Calculated properties

* Ti3Ta3Mn6Ge5Si (space group Amm2), element: Si, hole: whole: r2SCAN, with a whole hole (remark: may be 1 to 2 eV off in a magnet with no gap) energy of the first inflection in the silicon K-edge XANES in the full core-hole (FCH) approximation 1838.7 eV, photon energy of the first Si K-edge NEXAFS peak (FCH) 1842.8 eV, position of the silicon K-edge absorption maximum in the full core-hole (FCH) approximation 1842.8 eV